We ran PBE+U on Ag2Gd2Ge3 (No. 11) and found that its cell volume per atom is 21.1 Å³ per atom.
When AlB3N4 (P-6m2) is calculated with rev-vdW-DF2, the cell volume per atom is 10.7 Å³ per atom.